{"compound": "Ra2SrSe3", "space_group": "P-3m1", "system": "interstitial Se", "method": "r2SCAN+rVV10 with HSE06 band edges", "remark": "further charges may be stable", "zero phonon line (electron capture at charge +2) [eV]": 2.36, "relaxation energy (electron capture at charge +2) [eV]": 1.17, "mean phonon energy (electron capture at charge +2) [meV]": 20, "lower bound on the Huang Rhys factor (electron capture at charge +2)": 57.3, "classical barrier to nonradiative capture (electron capture at charge +2) [eV]": 0.30, "emission peak if radiative (electron capture at charge +2) [eV]": 1.18}
{"compound": "NaBr·2H2O(001) surface", "space_group": "No. 14", "system": "outermost layer H, subsurface H, O, H (out of BrHO), H, BrO (out of BrHO) and Na, from the bulk band edges", "method": "r2SCAN+rVV10", "electron affinity [eV]": 2.1}